MoPtNi2 [#139], (100) surface plane, 7.5 Å thick film / r2SCAN meta-GGA / mean distance to the closest neighbouring atom: 2.501 angstrom / separation of the film's two opposite outermost atomic planes: 5.736 angstrom / minimum interatomic distance: 2.474 angstrom
Y3IrNi2Al3 [#189], (10-10) surface plane, 6.0 Å thick film / r2SCAN meta-GGA / mean distance to the closest neighbouring atom: 2.616 angstrom / separation of the film's two opposite outermost atomic planes: 4.818 angstrom / minimum interatomic distance: 2.515 angstrom
NpAsS [#129], (100) surface plane, 7.6 Å thick film / GGA-PBEsol / mean distance to the closest neighbouring atom: 2.623 angstrom / separation of the film's two opposite outermost atomic planes: 5.812 angstrom / minimum interatomic distance: 2.599 angstrom
PbAt2 [#166], isolated sheet, 3 ML / r²SCAN+rVV10 / mean distance to the closest neighbouring atom: 3.317 angstrom / thickness between the outermost atoms: 18.55 angstrom / mean interlayer distance: 7.300 angstrom
SrRhZnIn [R3m], (11-20) surface, 6.6 Å film / r2SCAN meta-GGA / mean distance to the closest neighbouring atom: 2.720 angstrom / separation of the film's two opposite outermost atomic planes: 4.650 angstrom / minimum interatomic distance: 2.474 angstrom
Ta3Ru [#225], (110) surface plane, 4.5 Å thick film / r2SCAN meta-GGA / mean distance to the closest neighbouring atom: 2.607 angstrom / separation of the film's two opposite outermost atomic planes: 2.437 angstrom / minimum interatomic distance: 2.562 angstrom
RuPtNiAl3 [P4mm], (110) surface, 8.6 Å film / r2SCAN meta-GGA / mean distance to the closest neighbouring atom: 2.493 angstrom / separation of the film's two opposite outermost atomic planes: 6.508 angstrom / minimum interatomic distance: 2.368 angstrom
Sc2Pt2Ga3Al [Cm], (010) surface, 8.4 Å film / r2SCAN meta-GGA / mean distance to the closest neighbouring atom: 2.586 angstrom / separation of the film's two opposite outermost atomic planes: 6.611 angstrom / minimum interatomic distance: 2.497 angstrom
ScTiSi, (001) film, about 7 Å thick (on the ordered crystal's own axes), with Zr for the outermost Sc / GGA-PBEsol / mean distance to the closest neighbouring atom: 2.710 angstrom / thickness between the outermost atoms: 4.633 angstrom / distance from a substituted site to the nearest host atom in the film: 2.746 angstrom
Co2Pt3 [#139], (110) surface plane, 7.6 Å thick film / GGA-PBEsol / mean distance to the closest neighbouring atom: 2.526 angstrom / separation of the film's two opposite outermost atomic planes: 5.681 angstrom / minimum interatomic distance: 2.499 angstrom
K2SCl4Br2 [#87], (101) surface plane, 11.3 Å thick film / HSE06 hybrid DFT / mean distance to the closest neighbouring atom: 2.556 angstrom / separation of the film's two opposite outermost atomic planes: 9.080 angstrom / minimum interatomic distance: 2.261 angstrom
Ca2Zn3 [#127], (100) surface plane, 14.1 Å thick film / r2SCAN meta-GGA / mean distance to the closest neighbouring atom: 2.777 angstrom / separation of the film's two opposite outermost atomic planes: 13.45 angstrom / minimum interatomic distance: 2.545 angstrom
MoSSe [#59], isolated sheet, 1-layer-thick film / HSE06+D3 / mean distance to the closest neighbouring atom: 2.422 angstrom / thickness between the outermost atoms: 3.344 angstrom / lattice constant a: 3.201 angstrom / b-axis lattice constant: 5.535 angstrom
Sr2CdO3 [Immm], (010) surface, 10.1 Å film / HSE06 hybrid DFT / mean distance to the closest neighbouring atom: 2.424 angstrom / separation of the film's two opposite outermost atomic planes: 7.598 angstrom / minimum interatomic distance: 2.381 angstrom
tetraberyllium boride (Be4B) [#129], (100) surface plane, 10.0 Å thick film / r2SCAN meta-GGA / mean distance to the closest neighbouring atom: 1.953 angstrom / separation of the film's two opposite outermost atomic planes: 8.725 angstrom / minimum interatomic distance: 1.887 angstrom
Li4ZnN2 [#166], (11-20) surface plane, 3.6 Å thick film / HSE06 hybrid DFT / mean distance to the closest neighbouring atom: 1.905 angstrom / separation of the film's two opposite outermost atomic planes: 1.907 angstrom / minimum interatomic distance: 1.834 angstrom
ScSeCl [#59], isolated sheet, 1-layer-thick film / HSE06+D3 / mean distance to the closest neighbouring atom: 2.567 angstrom / thickness between the outermost atoms: 5.509 angstrom / lattice constant a: 3.746 angstrom / b-axis lattice constant: 5.353 angstrom
ZrCo2P2 [#164], (11-20) surface plane, 7.3 Å thick film / r2SCAN meta-GGA / mean distance to the closest neighbouring atom: 2.231 angstrom / separation of the film's two opposite outermost atomic planes: 5.641 angstrom / minimum interatomic distance: 2.100 angstrom
HfNb2Sn [#11], (100) surface plane, 8.5 Å thick film / r2SCAN meta-GGA / mean distance to the closest neighbouring atom: 2.813 angstrom / separation of the film's two opposite outermost atomic planes: 6.761 angstrom / minimum interatomic distance: 2.688 angstrom
YIr2O6, (11-20)-oriented slab, about 10 Å thick, orientation given in the ordered crystal's axes, with nitrogen in place of the outermost oxygen / GGA-PBEsol / mean distance to the closest neighbouring atom: 1.927 angstrom / thickness between the outermost atoms: 9.729 angstrom / distance from a substituted site to the nearest host atom in the film: 1.695 angstrom
MgCd2Zn2S5 [#44], (010) surface plane, 7.9 Å thick film / HSE06 hybrid DFT / mean distance to the closest neighbouring atom: 2.377 angstrom / separation of the film's two opposite outermost atomic planes: 6.606 angstrom / minimum interatomic distance: 2.295 angstrom
CoNiB [#43], (010) surface plane, 6.9 Å thick film / GGA-PBEsol / mean distance to the closest neighbouring atom: 1.928 angstrom / separation of the film's two opposite outermost atomic planes: 5.657 angstrom / minimum interatomic distance: 1.894 angstrom
HfCrP [#189], (10-10) surface plane, 11.4 Å thick film / GGA-PBEsol / mean distance to the closest neighbouring atom: 2.455 angstrom / separation of the film's two opposite outermost atomic planes: 10.07 angstrom / minimum interatomic distance: 2.327 angstrom
Ti2TaNb8 [#12], (001) surface plane, 12.3 Å thick film / r2SCAN meta-GGA / mean distance to the closest neighbouring atom: 2.700 angstrom / separation of the film's two opposite outermost atomic planes: 11.18 angstrom / minimum interatomic distance: 2.622 angstrom
LaAuGe, (11-20)-oriented slab, about 9 Å thick, orientation given in the ordered crystal's axes, with cadmium in place of the outermost gold / GGA-PBEsol / mean distance to the closest neighbouring atom: 2.767 angstrom / thickness between the outermost atoms: 7.425 angstrom / distance from a substituted site to the nearest host atom in the film: 2.655 angstrom
Ca2Ag [#189], (10-10) surface plane, 21.2 Å thick film / r2SCAN meta-GGA / mean distance to the closest neighbouring atom: 3.131 angstrom / separation of the film's two opposite outermost atomic planes: 19.84 angstrom / minimum interatomic distance: 2.933 angstrom
Y4SnC2Bi [#187], (11-20) surface plane, 5.4 Å thick film / r2SCAN meta-GGA / mean distance to the closest neighbouring atom: 2.517 angstrom / separation of the film's two opposite outermost atomic planes: 3.529 angstrom / minimum interatomic distance: 2.276 angstrom
MgZrZn2 [#123], (110) surface plane, 10.9 Å thick film / r2SCAN meta-GGA / mean distance to the closest neighbouring atom: 2.809 angstrom / separation of the film's two opposite outermost atomic planes: 9.319 angstrom / minimum interatomic distance: 2.775 angstrom
GaAlSb2 [Pmn21], (100) surface, 13.0 Å film / HSE06 hybrid DFT / mean distance to the closest neighbouring atom: 2.643 angstrom / separation of the film's two opposite outermost atomic planes: 11.36 angstrom / minimum interatomic distance: 2.611 angstrom
SrMn2F6 [#162], (10-11) surface plane, 10.5 Å thick film / HSE06 hybrid DFT / mean distance to the closest neighbouring atom: 2.111 angstrom / separation of the film's two opposite outermost atomic planes: 9.444 angstrom / minimum interatomic distance: 2.000 angstrom
BaMgPtGe2 [#119], (100) surface plane, 6.6 Å thick film / r2SCAN meta-GGA / mean distance to the closest neighbouring atom: 2.741 angstrom / separation of the film's two opposite outermost atomic planes: 4.898 angstrom / minimum interatomic distance: 2.516 angstrom
Hf5S8Se2 [#12], isolated sheet, 1-layer-thick film / r²SCAN+D3(BJ) / mean distance to the closest neighbouring atom: 2.555 angstrom / thickness between the outermost atoms: 3.374 angstrom / lattice constant a: 3.668 angstrom / b-axis lattice constant: 31.66 angstrom